Simulation summary

| compound | space group | system | method | remark | result |
|---|---|---|---|---|---|
| CuPt-ordered Ga2AsP | R3m | - | r2SCAN with independent particles and HSE06's gap, where absorption reaches 1 per μm | - | photon energy at which the absorption coefficient reaches 1 μm⁻¹ 2.09 eV |
| boron oxide | C2, No. 5 | gap: HSE06, wavelength: 200, thickness: 500 | r2SCAN+rVV10 with independent particles and HSE06's gap, where absorption reaches 1 per μm | by direct transitions alone, 0.23 eV above the indirect gap | photon energy at which the absorption coefficient reaches 1 μm⁻¹ 8.45 eV |
| LuScW$_2$N$_6$ | Pc, No. 7 | gap: HSE06, wavelength: 800, thickness: 500 | r2SCAN+rVV10 with independent particles and HSE06's gap, where absorption reaches 1 per μm | - | photon energy at which the absorption coefficient reaches 1 μm⁻¹ 2.25 eV |
| KTlTe$_2$ | P-6m2, No. 187 | gap: own, wavelength: 2000, thickness: 500 | r2SCAN+rVV10 with independent particles and r2SCAN+rVV10's gap, where absorption reaches 1 per μm | by direct transitions alone, 1.15 eV above the indirect gap | photon energy at which the absorption coefficient reaches 1 μm⁻¹ 1.44 eV |
| niobium oxide dibromide | C2/m, No. 12 | gap: HSE06, wavelength: 589, thickness: 500 | r2SCAN with independent particles and HSE06's gap, where absorption reaches 1 per μm | by direct transitions alone, 0.45 eV above the indirect gap | photon energy at which the absorption coefficient reaches 1 μm⁻¹ 2.04 eV |
| Cs3Ge2Br9 | P3m1 | - | r2SCAN+rVV10 with independent particles and HSE06's gap, where absorption reaches 1 per μm | by direct transitions alone, 0.32 eV above the indirect gap | photon energy at which the absorption coefficient reaches 1 μm⁻¹ 1.50 eV |
| NaAgTa$_2$O$_6$ | R3, No. 146 | gap: HSE06, wavelength: 1310, thickness: 500 | r2SCAN with independent particles and HSE06's gap, where absorption reaches 1 per μm | by direct transitions alone, 0.11 eV above the indirect gap | photon energy at which the absorption coefficient reaches 1 μm⁻¹ 3.78 eV |
| KNa$_2$As | Fm-3m, No. 225 | - | an independent-particle absorption spectrum (r2SCAN, shifted to HSE06's gap) | - | photon energy at which the absorption coefficient reaches 1 μm⁻¹ 1.28 eV; high-frequency dielectric constant ε$_∞$ in the independent-particle approximation 6.71; difference in optical absorption threshold between polarizations 0.00 eV; theoretical offset of the absorption edge above E$_g$ 0.04 eV |